First-principles data

With DFT-PBEsol, we obtain for HfSnZr$_2$O$_6$Se$_2$ (Fmm2, no. 42) a directionally averaged hole effective mass (harmonic mean) of 0.719 m₀.
Calculations on InAl$_3$P$_2$As$_2$ (Pm, no. 6) (+2.4% biaxial strain in the (001) plane) with PBE+D3(BJ) yield a directionally averaged hole effective mass (harmonic mean) of 0.213 m₀, an energy relative to the unstrained structure of 12.51 meV per atom and an average in-plane stress (σ$_{xx}$ + σ$_{yy}$)/2 (tensile > 0) of 3.542 GPa.
With DFT-PBEsol, we obtain for trigonal TlCsI2 (P-3m1, #164) a directionally averaged hole effective mass (harmonic mean) of 1.090 m₀, a Hill-averaged shear modulus G$_H$ of 4.86 GPa, an E$_{VRH}$ of 12.97 GPa, a C11 of 16.00 GPa and a C12 of 11.19 GPa.
With PBE+D3(BJ), we obtain for Ga$_2$SeS (R3m, no. 160) a directionally averaged hole effective mass (harmonic mean) of 0.310 m₀.